| Compound | Space group | Functional | Remark | Result |
|---|---|---|---|---|
| rhombohedral Pb5SeTe4 | R-3m | DFT (r2SCAN) | doubtful | hole effective mass (harmonic mean over directions) 0.134 m0 |
| tetragonal Ba-Rh-Al compound BaRhAl6 | P4/mmm | DFT-PBEsol | - | bulk modulus B0 78 GPa |
| tetragonal AgORb5STe | P4mm | DFT-PBEsol | - | elastic stiffness constant C11 27.37 GPa; elastic stiffness constant C12 5.96 GPa; elastic stiffness constant C13 12.58 GPa; elastic stiffness constant C33 33.40 GPa; elastic stiffness constant C44 -0.06 GPa |
| rhombohedral Mg5C (magnesium carbide) | R-3m | r2SCAN+D3(BJ) | - | D(E) averaged from about 0.2 eV below to about 0.2 eV above EF 0.444 states/eV per atom |